Computed values

We ran transition-state theory on HSE06-D3(BJ)//r²SCAN+rVV10 with a CCSD(T) cluster correction on the reaction PH3(g) → PH2* + H* (dissociative adsorption) at two bonded surface atoms (bare Si and bare Si) on H/Si(110) surface, H-covered everywhere but the reaction site (surface supercell of 1.25 nm²) (remark: r2SCAN+rVV10 missed its lab check on barriers) and found that its log10 of the rate constant of crossing the barrier in s⁻¹ (from the adsorbed state, 800 °C) is 9.5 and its log10 of the rate constant of crossing the barrier in s⁻¹ (from the adsorbed state, 1000 °C) is 10.0.

When the reaction O-H* + O-SiH3* → (O)2SiH2* + H2 (later ligand exchange; following O-H* + SiH3(NiPr2) → O-SiH3* + HNiPr2; the grafted Si is bonded to one O of the surface) on non-crystalline SiO₂ with 4.1 surface OH per nm² (surface supercell of 1.45 nm²) is calculated with transition-state theory on rev-vdW-DF2//r²SCAN+rVV10 (remark: r2SCAN+rVV10 missed its lab check on barriers; one patch of a glass that a learned potential made), the log10 of the rate constant of crossing the barrier in s⁻¹ (100 °C) is -2.8, the log10 of the rate constant of crossing the barrier in s⁻¹ (200 °C) is 0.1, the log10 of the rate constant of crossing the barrier in s⁻¹ (300 °C) is 2.0 and the log10 of the rate constant of crossing the barrier in s⁻¹ (400 °C) is 3.3.